I_Mo in Mo3Si(110) (Si-terminated, site depth 4.1 Å)
functional: rev-vdW-DF2
signed vertical distance of I above the clean slab's top atoms: -4.06 Å
I displacement from the ideal lattice site: 0.38 Å
shortest I–Mo distance: 2.53 Å
shortest I–Si distance: 2.72 Å
net Bader charge of I: -0.38 e
maximum relaxation distance of any host atom: 0.36 Å

I in place of one Al atom 4.2 Å below the Al/Ni-terminated NiAl(110) surface
functional: rev-vdW-DF2
signed vertical distance of I above the clean slab's top atoms: -4.06 Å
I displacement from the ideal lattice site: 0.10 Å
shortest I–Ni distance: 2.61 Å
shortest I–Al distance: 2.96 Å
net Bader charge of I: -0.29 e
maximum relaxation distance of any host atom: 0.23 Å